First-principles data

PBE0-D3(BJ)//ωB97X-D3(BJ) run on the gas-phase dissociation Al(CH2Ph)Cl2 → AlCl2 + CH2Ph (remark: not checked against measurements) finished: D_0 = 2.86 eV
B2GP-PLYP-D3(BJ)//ωB97X-D3(BJ) run on the gas-phase dissociation tmeda → CH2NMe2 + CH2NMe2, parent molecule: tetramethylethylenediamine (remark: not checked against measurements) finished: D_0 = 2.88 eV
r2SCAN-D4//ωB97X-D3(BJ) run on the gas-phase dissociation HtBu-amd → CH3C(NH)NC(CH3)3 + tBu, parent molecule: N,N'-di-tert-butylacetamidine (remark: not checked against measurements) finished: D_0 = 2.87 eV
r2SCAN-D4//ωB97X-D3(BJ) run on W(CO)5 + N2 dissociation channel of the isolated W(CO)5(N2) molecule (remark: not checked against measurements) finished: D_0 = 1.13 eV
CCSD(T)//ωB97X-D3(BJ) run on TiH4 → TiH3 + H (gas phase) (remark: not checked against measurements) finished: D_0 = 2.38 eV
ωB97M-V//ωB97X-D3(BJ) run on Re(OH)2 + OH dissociation channel of the isolated Re(OH)3 molecule (remark: not checked against measurements; includes a large, rough spin-orbit shift; a ground state's spin is unsure) finished: D_0 = 3.97 eV
ωB97M-V//ωB97X-D3(BJ) run on unimolecular decomposition of C2F5CH=CH2 to CF3CF2CHCH + H in the gas phase, parent molecule: 3,3,4,4,4-pentafluoro-1-butene (remark: not checked against measurements) finished: D_0 = 4.80 eV
ωB97M-V//ωB97X-D3(BJ) run on gas-phase dissociation SiCpCl → SiCl + Cp (remark: not checked against measurements) finished: D_0 = 3.23 eV
ωB97M-V//ωB97X-D3(BJ) run on CuCl + C2H4 dissociation channel of the isolated CuCl(C2H4) molecule (remark: not checked against measurements) finished: D_0 = 1.57 eV
ωB97M-V//ωB97X-D3(BJ) run on TaO(NH2)2 → Ta(NH2)2 + O (gas phase) (remark: not checked against measurements) finished: D_0 = 8.09 eV
B2GP-PLYP-D3(BJ)//ωB97X-D3(BJ) run on SiHCl → SiCl + H (gas phase) (remark: not checked against measurements) finished: D_0 = 3.00 eV
CCSD(T)//ωB97X-D3(BJ) run on the gas-phase dissociation BMe(OEt) → BMe + OEt (remark: not checked against measurements; a structure keeps a stray imaginary mode) finished: D_0 = 4.59 eV